Calculated properties

trigonal yttrium oxyfluoride, Ni in an interstitial position (Niᵢ), with the pure elements as reservoirs
functional: HSE06
remark: a lower state may be missing; a hybrid suits this metal reservoir poorly; not checked against measurements
energy of formation for net charge 0 with the electron chemical potential at the VBM: 4.40 eV
energy of formation for net charge -2 with the electron chemical potential at the VBM: 16.13 eV

B4C in Cm, interstitial O, in the growth that favours it most, with chemical potentials relative to the elements of -4.32 eV for O
functional: r2SCAN with HSE06 band edges
remark: a lower state may be missing; the defect may not keep this charge in a larger cell; not checked against measurements
energy of formation for net charge +1 with the electron chemical potential at the VBM: 3.19 eV

2H-MoSe2 in P63/mmc, I on Se's site, in the growth that favours it most, with chemical potentials relative to the elements of -1.06 eV for I and -1.13 eV for Se
functional: r2SCAN+rVV10 with HSE06 band edges
remark: not checked against measurements
energy of formation for net charge +1 with the electron chemical potential at the VBM: 0.92 eV
energy of formation for net charge -1 with the electron chemical potential at the VBM: 3.28 eV
formation energy ΔEf with the Fermi level at the center of the bandgap: 1.62 eV

rhombohedral antimony telluride, Li at the Sb position (Li_Sb), in the growth that favours it most, with chemical potentials relative to the elements of -1.77 eV for Li and -0.33 eV for Sb
functional: r2SCAN+rVV10 with HSE06 band edges + a hydrogenic model with r2SCAN's band mass
remark: an unsure finite-size correction; not checked against measurements
energy of formation for net charge 0 with the electron chemical potential at the VBM: 0.12 eV
energy of formation for net charge -1 with the electron chemical potential at the VBM: 0.13 eV

wurtzite zinc oxide, Si at the O position (Si_O), in the growth that favours it most, with chemical potentials relative to the elements of -2.73 eV for Si and -3.28 eV for O
functional: r2SCAN with HSE06 band edges
remark: an unsure finite-size correction; not checked against measurements
energy of formation for net charge +6 with the electron chemical potential at the VBM: -3.63 eV
energy of formation for net charge +5 with the electron chemical potential at the VBM: -2.70 eV
energy of formation for net charge +4 with the electron chemical potential at the VBM: -2.77 eV
formation energy ΔEf with the Fermi level at the center of the bandgap: 2.31 eV

Dy₂O₃ (dysprosium oxide) in Ia3̄, Re at the Dy position (Re_Dy), on the 8a site with 6 O neighbours at a mean 2.28 Å, with the pure elements as reservoirs
functional: HSE06
remark: a hybrid suits this metal reservoir poorly; the guest's 4f shell is frozen; not checked against measurements
energy of formation for net charge 0 with the electron chemical potential at the VBM: 7.76 eV

luzonite AlAs₄Ga₃, B at the Al position (B_Al), an ordered alloy, in the growth that favours it most, with chemical potentials relative to the elements of -0.24 eV for B and -1.25 eV for Al
functional: r2SCAN with HSE06 band edges
remark: not checked against measurements
energy of formation for net charge 0 with the electron chemical potential at the VBM: 1.00 eV
formation energy ΔEf with the Fermi level at the center of the bandgap: 1.00 eV

Al₈As₇Sb in F4̄3m, Si in an interstitial position (Siᵢ), an ordered alloy, in the growth that favours it most, with chemical potentials relative to the elements of 0 eV for Si
functional: r2SCAN with HSE06 band edges
remark: a lower state may be missing; an unsure finite-size correction; not checked against measurements
energy of formation for net charge +4 with the electron chemical potential at the VBM: 2.00 eV
energy of formation for net charge +3 with the electron chemical potential at the VBM: 2.27 eV